Calculated properties

RPBE gives Cu diffusion along the (20$\bar{2}$1)[1$\bar{2}$10] symmetric tilt grain boundary in hcp Ru (remark: the same calculation in r2SCAN missed its lab check) a segregation energy referenced to the solute's lowest-energy site in bulk Ru (negative values favor segregation) of -0.56 eV.

DFT-PBEsol gives O diffusion along the coincidence interface of Ru(0001) with Ta-terminated WC-type TaN(0001) (matched at 16:13 surface cells, rotated by 13.9°, TaN strained by 2.2% and 2.2%) (remark: the same calculation in r2SCAN missed its lab check; an idealized interface) a segregation energy referenced to the solute's lowest-energy site in bulk Ru (negative values favor segregation) of -3.81 eV.